First-principles data

[DFT (PBEsol)] A15 V3Si (Pm-3n), neutral V vacancy, 32-atom cell: mean radial displacement of the defect's first coordination shell (positive outward) = 0.009 angstrom, maximum host-atom displacement Δr_max = 0.176 angstrom
[r2SCAN meta-GGA] SrAuSi3 (I4mm, no. 107), neutral vacant Si site (VSi) (5-fold site), periodic cell with 25 atoms: mean radial displacement of the defect's first coordination shell (positive outward) = 0.220 angstrom, maximum host-atom displacement Δr_max = 0.268 angstrom
[DFT (PBEsol)] CsOs2O6 (I41/amd, no. 141), neutral vacant Os site (VOs), periodic cell with 36 atoms: mean radial displacement of the defect's first coordination shell (positive outward) = 0.122 angstrom, maximum host-atom displacement Δr_max = 0.260 angstrom
[PBE+D3(BJ)] VWS4 (P-6m2, no. 187), neutral vacant W site (Va_W), periodic cell with 24 atoms: mean radial displacement of the defect's first coordination shell (positive outward) = 0.002 angstrom, maximum host-atom displacement Δr_max = 0.066 angstrom